crystal & symmetry & functional & electrons per atom (filled shells, Cr 3d) & band centre from the Fermi level (filled shells, Cr 3d) [eV] & electrons per atom (filled shells, Zr 4d) & band centre from the Fermi level (filled shells, Zr 4d) [eV] & electrons per atom (filled shells, Te 5s) & band centre from the Fermi level (filled shells, Te 5s) [eV] \\
\hline
Cr2ZrTe4 & C2/m & r2SCAN+rVV10 & 4.9 & -2.37 & 3.1 & -2.80 & 1.8 & -11.79 \\